Calculations on substitutional zinc on the aluminum site (Zn_{Al}) in ordered Sc0.5In0.25Al0.25N (C2/m) (site fraction 1/4) with AM05 (remark: doubtful: it includes the strain energy of another functional's geometry) yield a ΔE_sub of 3.22 eV.
Calculations on substitutional lithium on the cadmium site (Li_{Cd}) in NaCdP (P63mc) (site fraction 1/8) with PBEsol yield a ΔE_sub of -0.05 eV.
With r2SCAN, we obtain for substitutional manganese on the silver site (Mn_{Ag}) in delafossite LuAgO2 (site fraction 1/7) (remark: doubtful: it includes the strain energy of another functional's geometry) a ΔE_sub of -0.92 eV.
Calculations on substitutional arsenic on the sulfur site (As_{S}) (next to 3 Sn) in ZrSnS2Se2 (P3m1) (site fraction 1/8) with LDA (remark: doubtful: it includes the strain energy of another functional's geometry) yield a ΔE_sub of 1.83 eV.